Simulation summary

## interstitial C near the interface of SiO2 on the polar faces of 4H-SiC (model 3), 0.6 Å into the amorphous SiO2 from interface 2, the C face, (000-1), of 4H-SiC against SiO2, bonded to 1 C + 1 O at charge +2, bonded to 1 C + 1 H + 2 Si at charge -2
HSE06 hybrid DFT results
remark: one site in one model; includes a wider rearrangement of the stack; the defect moves or rebonds away from this site; this method missed its lab check; includes rebonding
vertical charge transition level (charge 0 to -1) above the valence-band maximum of 4H-SiC: 3.65 eV
relaxation energy after the vertical transition from charge 0 to -1: 0.87 eV
vertical charge transition level (charge -1 to 0) above the valence-band maximum of 4H-SiC: 1.36 eV
relaxation energy after the vertical transition from charge -1 to 0: 1.42 eV
configuration coordinate displacement ΔQ for the 0/-1 transition: 13.2 amu^½ Å